Computed values

PBEsol run on Mg3NiO4 (Pm-3m) (remark: not the ground state) finished: C44 = 121.4 GPa, Poisson's ratio (Voigt–Reuss–Hill average) = 0.232, vL (polycrystal) = 8.628 km s⁻¹, shear sound speed (polycrystalline) = 5.094 km s⁻¹, elastic Debye temperature θD = 805.6 K